- HfZrO4 (Pc), fluorine-strontium pair (F_O–Sr_Hf), atomically ordered alloy, global-minimum geometry for each charge state q: DD-r2SCAN (remark: not checked against measurements) lowest diagonal component of the elastic dipole tensor in its principal axes, for charge state -1 and a Fermi level at the valence band edge (positive if it swells the crystal) 14.8 eV, intermediate principal value of the force dipole tensor (elastic dipole, positive for dilation of the crystal) in the -1 charge state, EF at the valence band top 17.2 eV, largest elastic dipole eigenvalue at charge -1, Fermi energy at the valence-band maximum (positive if the lattice expands) 24.5 eV
- gaseous WF4Cl, name: chlorotetrafluorotungsten: G0W0@ωB97X-D3(BJ)//ωB97X-D3(BJ) (remark: not checked against measurements) BE of occupied level 1 (levels counted from the highest, degeneracies grouped) 9.2 eV, BE of occupied level 2 (levels counted from the highest, degeneracies grouped) 12.9 eV, BE of occupied level 3 (levels counted from the highest, degeneracies grouped) 13.2 eV, BE of occupied level 4 (levels counted from the highest, degeneracies grouped) 13.4 eV, BE of occupied level 5 (levels counted from the highest, degeneracies grouped) 14.6 eV, BE of occupied level 6 (levels counted from the highest, degeneracies grouped) 14.9 eV
- bare (111) face of Cu2O, Zn atom (in C2H5Zn; bonded to C, and to 2 O and Cu of the surface) of reacted ZnEt2 (split into C2H5Zn (on Cu and O) and C2H5O (with O from the slab, with no bond to the surface)), at a coverage of 0.81/nm²: r2SCAN+rVV10 (remark: another termination may be more stable; the surface is metastable, as it has a lower form; includes a rearrangement of the slab; other products may be lower) r(Zn-C) 1.95 Å, min. Zn-O bond length (to surface) 1.92 Å, maximum Zn–O bond distance to the substrate 2.03 Å, length of the Zn-Cu bond to the substrate 2.60 Å, perpendicular height above the outermost heavy atom of the adsorbate-free substrate 1.3 Å
- single Cs atom on freestanding 1H-MoTe2 monolayer with an Te divacancy formed by removing the top and bottom Te atoms of one column, relaxed adsorbed position, 61 atoms per periodic cell of the sheet: HSE06+rVV10 on r2SCAN+rVV10 geometries E_HOMO vs. vacuum level on the side with the atom -4.32 eV, energy of the lowest unoccupied state referenced to the atom-side vacuum level -3.22 eV
- MgZn3Se4 (P-43m), gallium-for-magnesium substitution, alloy with an ordered atomic arrangement: DD-RSH-CAM nearest-neighbour distance dNN of Ga (neighbour: Se), charge -1 2.60 Å, gallium displacement from the lattice site in the -1 charge state 1.59 Å
- m-HfO2, barium-copper pair (Ba_Hf–Cu_i), charge 0, spin 1/2, about C1 symmetry, nucleus: O with 1 Cu at 1.90 Å, 2 Hf at 2.02 to 2.13 Å and 1 Ba at 2.46 Å, 1.9 Å from the atom with the most spin: r2SCAN on HSE06 geometries (remark: in a test radical the isotropic part was over 25% off the all-electron value) isotropic hyperfine parameter a for ¹⁷O -43.3 MHz, anisotropic part b of the ¹⁷O hyperfine interaction (A∥ = a_iso + 2b) -17.4 MHz
- F_O defect in a-In-Zn-O (In/Zn = 1/1), first shell of the O site before the defect is introduced: Zn at 1.97 Å, In at 2.17, 2.17 and 2.22 Å: hybrid DFT (HSE06) (remark: a learned potential made the glass; not checked against measurements; one site in one model) ΔE_rxn of O vacancy filling (½F2 reference, charge +2 → +1, EF = EC, negative when favored) -4.89 eV
- TiSi (Pnma), potassium-for-titanium substitution: RPBE on r2SCAN geometries (remark: not checked against measurements) defect formation energy of dissolved K, chemical potentials fixed by bulk K and bulk Ti 6.01 eV
- bare GaN(10-10), C atom (in CH3AlCl; bonded to 3 H and Al) of reacted AlMe2Cl (split into CH3AlCl (on Ga and N) and CH3 (on Ga)), coverage 1.01 per nm²: PBEsol ΔSCF on r2SCAN+rVV10 geometries (remark: its lab check passed, but had no case like this; other products may be lower) binding energy Eb of the carbon 1s level with respect to the vacuum level of the surface without adsorbates (calibrated to one measured line) 288.53 eV
- organosilicate glass (SiCOH) with CH3/Si = 1 (Si22C22O33H66 model), one Cl2 molecule, energetically preferred site in one glass model, centered 2.24 Å from the nearest atom of the unperturbed network, closest approach Cl–O at 2.68 Å: r2SCAN+rVV10 (remark: not checked against measurements; the glass is a bond-switching model; for the intact gas, which may also react with the glass) E(host + dissolved gas) − E(host) − E(free gas) -0.38 eV, zero-point correction to the dissolution energy 0.03 eV
- N diffusing outward at the Co(0001) surface in the ferromagnetic state, least tightly bound of 2 adsorbed N per cell (4.2 per nm²), returning to its most stable surface site from its most stable site up to 2.15 Å below, with the others kept on the surface: RPBE on rescaled rev-vdW-DF2 geometries (remark: not checked against measurements; a lower route may have been missed) effective barrier for the overall process, ZPE not included 0.43 eV
- bare rutile TiO2(110), ordered monolayer of the carboxylic acid C13H23F3O2 (R-COOH → RCOO* + H*, R = 12,12,12-trifluorododecyl, H* on a surface anion): optB88-vdW on rev-vdW-DF2 geometries (remark: not checked against measurements; sensitive to the slab's thickness; a small difference, which magnifies errors) incremental reaction energy per added molecule (2.61 → 3.49 nm⁻², negative if exothermic) -2.8 eV
- amorphous In-Ga-Zn oxide (In:Ga:Zn = 5:1:3), O atom (bonded to 2 In and 2 Zn at 1.99 to 2.27 Å) (the higher in coupling of 2 such), defect-free, quenched sample 5: LAK on r2SCAN geometries (remark: such values missed their lab check; a learned potential made the glass) ¹⁷O C_Q 1.75 MHz
- low quartz (SiO2), aluminum-nitrogen pair (Al_Si–N_O), ground-state structure at each charge state q: DD-r2SCAN (remark: the pair may not be bound; the supercell may bias an open shell's anisotropy; not checked against measurements) lowest diagonal component of the elastic dipole tensor in its principal axes, for charge state -1 and a Fermi level at the valence band edge (positive if it swells the crystal) 1.0 eV, intermediate principal value of the force dipole tensor (elastic dipole, positive for dilation of the crystal) in the -1 charge state, EF at the valence band top 1.7 eV, largest elastic dipole eigenvalue at charge -1, Fermi energy at the valence-band maximum (positive if the lattice expands) 5.6 eV
- second transition state in the aqueous cleavage of the Si-O bond of Si(OH)3-OGe(OH)3 (a cluster model of SiGe's oxide) by two HF, 3 further explicit waters, etchant at 1 mol/L, its parts already together, associative path; at this point: Si-O breaks and H transfer: B3LYP-D4/C-PCM Si–O distance to the leaving group 2.308 Å, imag. freq. (abs. value) 124 1/cm
- bare hexagonal La2O3(0001), ordered monolayer of the alcohol C4H10O (R-OH → RO* + H*, R = butyl, H* on a surface anion), 3.74 molecules per nm², 2 per cell: r2SCAN+rVV10 on rev-vdW-DF2 geometries (remark: not checked against measurements; includes a rearrangement of the surface) per-molecule reaction energy ΔEr (from the uncoated surface and gaseous reactant, ΔEr < 0 favorable) -1.63 eV
- adsorbed C2H5 on a ruthenium (0001) surface already covered with 1.3 ethylbenzene molecules per square nanometer, 1.59 nm² cell, PhEt: ethylbenzene: rev-vdW-DF2 minimum adsorbate–surface C–Ru distance 2.19 Å, minimum adsorbate–surface H–Ru distance 1.91 Å, length of the longest C-H bond within the adsorbed species 1.17 Å, adsorbate C–C bond length 1.54 Å
- bare (110) face of InP, Cl atom (bonded to In of the surface) of reacted SiHCl3 (split into Cl2HSi (on P) and Cl (on In)), at a coverage of 0.68/nm²: PBEsol ΔSCF on r2SCAN+rVV10 geometries (remark: not checked against measurements; other products may be lower) ΔBE(Cl 2p3/2) vs. Cl bonded to Si in SiHCl3(g) -3.95 eV
- alpha-Al2O3 (R-3c), carbon-carbon pair (C_O–C_O), ground-state structure at each charge state q: DFT (r2SCAN) (remark: not checked against measurements) charge-state transition level (+2/+1) referenced to the VBM 2.77 eV, pressure coefficient of the (+2/+1) transition level relative to the valence band maximum -8 meV/GPa, pressure coefficient of the depth of the (+2/+1) charge transition level below the conduction band edge 58 meV/GPa
- the reaction IrCl(CO)3* + H* → Ir(CO)3* + HCl* on Al/Ir-terminated IrAl(110) precovered with 7.8 H per nm², 1.02 nm² cell: rev-vdW-DF2 (remark: this method missed its lab check on clean surfaces' barriers; the layer rearranges into a higher form than its reference, and a lower one may exist; the clean surface's value is doubtful) transition-state energy relative to that on the clean surface, both referenced to the gas phase 0.38 eV
- ZrF4 + BCl3 → ZrClF3 + BCl2F (gas-phase ligand exchange): transition-state theory with Eckart tunneling on PW6B95-D3(BJ)//ωB97X-D3(BJ) (remark: not checked against measurements; overstated, as the saddle lies below the reactants) log10 of the high-pressure-limit rate constant (cm³ molecule⁻¹ s⁻¹) at 100 °C -13.1, log10 of the high-pressure-limit rate constant (cm³ molecule⁻¹ s⁻¹) at 200 °C -13.2, log10 of the high-pressure-limit rate constant (cm³ molecule⁻¹ s⁻¹) at 300 °C -13.2, log10 of the high-pressure-limit rate constant (cm³ molecule⁻¹ s⁻¹) at 400 °C -13.3
- Al (Fm-3m), Os migration by the vacancy mechanism, on Al's site, paired with a vacancy of Al: DFT (r2SCAN) (remark: not checked against measurements) Em (3D) 2.38 eV, highest saddle-point energy for solute jumps, relative to the most stable solute–vacancy pair 2.38 eV, binding energy of the solute–vacancy pair (positive values mean binding) -0.03 eV
- Gd_Hf defect at the head-to-tail 90° (011) domain wall in Pca21 Hf0.5Zr0.5O2, a twin that exchanges b and c, by the operation (a,c,b), cations ordered in planes that alternate along a, charge -1, defect at (0, 0, 0) of the non-polar parent's cell, one defect per 75 Å² of wall: LDA on r2SCAN+rVV10 geometries (remark: not checked against measurements; the periodic cell distorts the wall's potential step; the wall slides freely from some places; a deeper place may be missing; uncorrected for its images' field, which can attract the wall) energy of attraction between the defect and the domain wall (negative if they repel) 0.080 eV
- gaseous CN, name: cyano radical: binary-encounter-Bethe (BEB) theory on G0W0 levels//ωB97X-D3(BJ) (remark: not checked against measurements) electron ionization (EI) cross-section peak energy 86 eV
- O-vacancy defect near the Al-doped HfO2/SiO2/Si(001) interfaces, 0.8 Å into the amorphous SiO2 from interface 2, the first interface of SiO2 with HfO2, total charge +1, reaction: among the atoms of Si-H-Si, a step that breaks Si-H, O-Si and Hf-O and forms Si-Si, O-Hf, O-Hf, O-H, O-Hf and O-Al: r2SCAN + harmonic transition-state theory (remark: one path at one site in one model; a more direct path may be much lower; the start differs between HSE06 and r2SCAN; only H's modes are counted; no tunnelling; not checked against measurements) forward H/D kinetic isotope effect at 125 °C 2.0, forward H/D kinetic isotope effect at 400 °C 1.7
- bare Si(100), with buckled dimers (p(2×2)), C atom (bonded to H and 2 C, and to Si of the surface) of intact adsorbed Pt(MeCp)Me3, coverage 0.85 per nm²: HSE06 ΔSCF on r2SCAN+rVV10 geometries (remark: not checked against measurements; partly dissociated, with a bond stretched by over 18%; at best metastable, as a reacted form is lower) core-level C 1s binding-energy shift (relative to C bonded to H, 2 C and Pt in gaseous Pt(MeCp)Me3, 1.41, 1.43 and 2.33 Å from its heavy neighbours) -0.89 eV
- bare (110) face of GaAs, W atom (in F5W; bonded to 5 F, and to As of the surface) of the adsorbed product of the step WF6 → WF5* + F*, at a coverage of 0.74/nm²: r2SCAN ΔSCF on r2SCAN+rVV10 geometries (remark: its lab check passed, but had no case like this; its calibration, in a metal, may not carry over; the product may have lower forms; less sure, as electrons probably drifted into a level that the hole pulls down; less sure for a transition metal in a compound) binding energy Eb of the tungsten 4f7/2 level with respect to the vacuum level of the surface without adsorbates (calibrated to one measured line) 40.23 eV
- bimolecular gas-phase abstraction step F + Ga(C2H5)3 → Ga(CH3CH)(C2H5)2 + HF: ωB97X-D3(BJ) internuclear separation of the reacting C–H bond in the first reactant 1.11 Å, MBO(C–H) for the reacting bond in the first reactant 0.92, atomic charge of Ga in the first reactant from Hirshfeld population analysis 0.50 e, net atomic charge on the first reactant's reaction-site C from Hirshfeld population analysis -0.23 e
- amorphous Si3N4 surface terminated with 4.3 NH2 and 4.3 NH per nm², etch step (*N)2(*NH)SiF + HF(g) + HF(g) → (*N)2SiF2 + *NH2 + HF(g) (HF breaking the Si-N back bond (to *NH), with a second HF as the proton's relay), cleavage of the 1.70 Å bond of the Si initially coordinated by F at 1.61 Å and N at 1.70, 1.78 and 1.82 Å, cell area 1.16 nm²: transition-state theory on RPBE//r2SCAN+rVV10 (remark: r2SCAN+rVV10 missed its lab check on barriers; a higher saddle may lie on the way; a proton is already shared or passed in the adsorbed state; its edge-sharing tetrahedra may be unusually reactive; one patch of a glass that a learned potential made; one site of one small amorphous model; the path runs on past a lower adduct; the products lie above the transition state; the saddle covers only a later part of the step; the surface is metastable, as it has a lower form) log base 10 of the per-second reaction rate constant of the adsorbed species at 25 °C -30.3, log base 10 of the per-second reaction rate constant of the adsorbed species at 250 °C -11.6, log base 10 of the per-second reaction rate constant of the adsorbed species at 600 °C -1.6
- NbSi2 (P6222), free-standing 1.76 nm thick (0001) film, 8 atomic layers, 300 K, current along [11-20]: RPBE on rescaled r2SCAN geometries (remark: not checked against measurements) width-normalized ballistic conductance at ΔEF = -0.2 eV 9.08 G₀/nm, width-normalized ballistic conductance at ΔEF = -0.1 eV 9.33 G₀/nm, width-normalized ballistic conductance at ΔEF = +0.1 eV 9.66 G₀/nm, width-normalized ballistic conductance at ΔEF = +0.2 eV 9.42 G₀/nm
- ZrC (Fm-3m), Co migration by the interstitial mechanism: HSE06 on r2SCAN geometries (remark: not checked against measurements; a hybrid on so coarse a k-mesh is unreliable in a metal) Em (3D) 1.07 eV
- elementary step *SiBr3Cl → *SiBr3 + *Cl over Sc/Si-terminated ScSi(010) (lattice parameters ordered c < a < b): harmonic transition-state theory on RPBE//rev-vdW-DF2 (remark: the path may rise further; it probably has a faster way to split; only an estimate, as no saddle converged; further bonds break past the saddle) log10(k1/s⁻¹), forward step, T = 200 °C 12.2, log10(k1/s⁻¹), forward step, T = 300 °C 12.2, log10(k1/s⁻¹), forward step, T = 400 °C 12.2, log10 of the site-normalized backward rate constant in s⁻¹ at unit coverages, 300 °C -0.2, log10 of the fraction of gas-phase collisions with the surface that lead to reaction at 300 °C 0.0